Computed values

copper (Cu) (Fm-3m), (100) cleavage through a layer of substitutional Ag on Cu sites, 3.92 Ag atoms/nm² (1 per 4 primitive surface cells), charge-neutral supercell, cleaved between atomic layers 1.79 Å apart
functional: r2SCAN
remark: not checked against measurements
change in the work of rigid separation from the pure host value, per silver atom: -0.52 eV
maximum traction under rigid separation: 21.4 GPa
relative change in cohesive strength (peak traction) vs. the pure crystal: -8.9 %